Computed values

Within r²SCAN, Mg2Pd3Zn [P4/mmm] is found to have a ΔH$_{f}$ of -0.7 eV per atom. NaSrHgBi [F$\bar{4}$3m, no. 216] was studied in vdW-DF2 (remark: without LO-TO splitting), where its highest Γ-point phonon frequency equals 107 cm⁻¹.